Computed values

compound; space group; case; functional; remark; result
AlB2-type CaGa2; -; (11-20) slab, 8.6 Å thin film; r²SCAN; -; N(E) within ~0.2 eV of E_F 0.780 states/eV per atom
B1 Co1 Ni1; Fmmm; (110) slab, 7.1 Å thin film; vdW-DF; doubtful: it includes the strain energy of another functional's geometry; specific surface energy 2.27 J m⁻²
C2 N3 Ti5; C2/m; substitutional B on the N site (B(N)) (site 1 of 2), B doping level: 4.76%; LDA; -; N(E) within ~0.4 eV of E_F 0.323 states/eV per atom
InAl2N3; Cm; neutral Al vacancy (site 2 of 4), 36-atom cell; PBE; -; total magnetic moment per cell 3.001 μB
Ga1 Mg6 Sb1; Pmm2; substitutional Sn on the Sb site (Sn(Sb)), site fraction 1/4; PBEsol; -; energy of substitution 0.04 eV
ordered In0.5Ga0.5Sb; P3m1; (11-20) slab, 4.5 Å thin film; PBEsol+D3; -; E_vac − E_VBM 4.99 eV
MgPt2In3; R3m; Au substituting for Pt (next to 5 In and 3 Mg), 1 in 8; PBEsol; -; N(E) within ~0.4 eV of E_F 0.384 states/eV per atom
hexagonal diamond Si; P6_3/mmc; (11-20) slab, hydrogen-terminated film, 7.7 Å thick; PBE; -; EA 3.23 eV
ordered Sn0.5Ge0.5O2; Cmmm; (100) slab, 9.7 Å thin film; PBE; -; computed minimum direct band gap 0.572 eV
Al3 As2 P1; Imm2; substitutional C on the P site (C(P)), site fraction 1/5; LDA; -; "unit-cell edge length a 3.876 Å; cell parameter along the b axis 11.67 Å; lattice parameter c 5.518 Å; average distance from the dopant site to its 4 nearest neighbors 1.975 Å; relative change in volume per atom -3.634 %"
Ge1 Si4 Sn1; Imm2; neutral Si vacancy (V(Si)) (next to 2 Ge and 2 Si), 30-atom simulation cell, with respect to the elemental phases; LDA; doubtful: it includes the strain energy of another functional's geometry; defect formation energy 3.17 eV
ordered Hg0.5Zn0.5S; P2; -; PET-OMAD-S+D3(BJ) (machine-learned potential); -; formation energy from the elements -0.45 eV per atom